Calculated properties

When Os on Si's site in β-Si3N4 in P63/m (charge +1, spin 1/2, about Cs symmetry, nucleus: Si with 4 N at 1.71 to 1.75 Å, 3.06 Å from the atom with the most spin, mean of 2 alike) is calculated with PBEsol on HSE06 geometries, the net spin on the atom (in its Voronoi cell) is 0.006 electrons.
We ran HSE06 on r2SCAN geometries on a Ga atom (bonded to 5 O; 3.18 Å from the defect) at an O vacancy (charge 0; the missing O was bonded to 2 Ga and 1 Zn; nearest metals Ga at 1.4 Å, Ga at 1.6 Å, Zn at 2.3 Å, Ga at 2.8 Å and Ga at 3.2 Å) in Ga-Zn-O in the amorphous phase (Ga:Zn at. ratio 5:1) (remark: such values missed their lab check; a learned potential made the glass) and found that its quadrupole coupling C_Q of ⁷¹Ga is -11.9 MHz.
When the reaction Ir(CH2CH)(C2H4)(acac)* → Ir(CH2CH)(acac)* + C2H4* on Ir(100) (acac: acetylacetonate) is calculated with rev-vdW-DF2 (remark: DFT didn't follow the whole path), the Ir-C distance in the transition state (breaking bond) is 2.13 Å, the magnitude of the transition state's imaginary frequency (rigid slab) is 105 cm-1, the net Bader charge on the adsorbate in the transition state is -0.32 e and the zero-point correction to the forward barrier is -0.02 eV.
We ran DD-r2SCAN on the Zn–H complex (Zn_Al–Hᵢ) in alpha-Al₂O₃ (net spin 1 μB at charge -1 and 0 μB at charge -2) (remark: one charge is never the lowest (negative U); the pair isn't bound at some charges) and found that its mass-weighted displacement ΔQ between the charge states (-1/-2) is 2.74 amu^½ Å and its largest displacement of an atom between the charge states (-1/-2) is 0.30 Å.